Simulation summary

Within HSE06, Sb3GaN4 (P3m1) is found to have a computed VBM–CBM gap of 0.00 eV.

Ti2TaMo3 (Cmmm) (+2% uniaxial strain along [100]) was studied in EAM (force field), where its average volume per atom equals 16.6 Å³/atom.

Within PBEsol, Mg₃Zn₂Se₂Te₃ (Imm2) is found to have an E_form of -0.74 eV atom⁻¹.

Within r²SCAN, Pb5SnTe6 (C2/m) (+1.5% biaxial strain in the (100) plane) is found to have a computed smallest direct gap of 0.733 eV.

RbScTeSe (P1) was studied in PBEsol, where its m_h* (harmonic average over directions) equals 0.334 mₑ, its G_H equals 21.76 GPa, its polycrystalline Young's modulus (Hill) equals 54.40 GPa, its highest Γ-point phonon frequency of the simulation cell equals 252.6 cm-1, its enthalpy of mixing ΔH_mix from the R3̄m end members RbScTe₂ and RbScSe₂ equals 15.48 meV per atom and its Poisson's ratio (Hill) equals 0.250.

MgZnSeTe (I2₁2₁2₁) (external pressure of 8 GPa) was studied in r²SCAN, where its frequency of the lowest Γ-point optical mode (negative values denote imaginary frequencies) equals 44.95 cm-1.

Ti3NbCu2Al6 (R3m) was studied in PBEsol, where its average volume per atom equals 14.9 Å³/atom.

Within r²SCAN, BaAgGaSn₂ (I4mm) is found to have an average volume per atom of 26.6 Å³/atom.